First-principles data

BaVO3 in R-3m | r²SCAN | heat of formation -2.98 eV/atom
BiF6Mn in No. 4 | r2SCAN+U+rVV10 | heat of formation -2.67 eV/atom
Ag3GaSe4Sr in No. 23 | r²SCAN | heat of formation -0.78 eV/atom
AlFe3Na4O8 in No. 1 | r2SCAN+U | heat of formation -2.06 eV/atom